1. GeSi2N4 (No. 11), neutral vacant N site (Va_{N}) (site 3 of 4), 28-atom cell: optB88-vdW theoretical widest gap near the Fermi level 1.426 eV, theoretical gap between filled and empty levels 0.000 eV
2. Sc2AlGa3As6 (No. 157): r²SCAN (remark: doubtful) hole mass (harmonic mean over directions) 0.258 m_e
3. Sn6TeSSe10, 2D sheet: LDA theoretical band gap 0.52 eV
4. Cd4ZnS2Se3 (No. 44): optB88-vdW mean electron mass 0.08 electron masses